Computed values

crystal	space group	case	theory	remark	result
AsGa4P3	Amm2, No. 38	+2.25% [100] uniaxial strain, lateral dimensions fixed	GFN1-xTB (tight binding)	-	energy relative to the unstrained structure 4.067 meV/atom; uniaxial stress σ (positive in tension) 2.495 GPa
alpha-Si3Ta5	I4/mcm, No. 140	(110)-plane biaxial strain: +1%, cell clamped out of plane	r²SCAN	-	average nearest-neighbour interatomic distance 2.572 Å; minimum first-shell coordination distance d_min of Ta 2.568 Å; maximum first-shell Ta–neighbour separation r_max 3.237 Å
AlO3Sc	C2/m, No. 12	-	GGA-PBE	-	calculated min. direct gap 4.302 eV
MgNa2Se2	Ibam, No. 72	+2.4% [001] uniaxial strain, lateral dimensions fixed	GGA-PBEsol	doubtful	orientationally averaged effective hole mass (harmonic average) 0.567 m0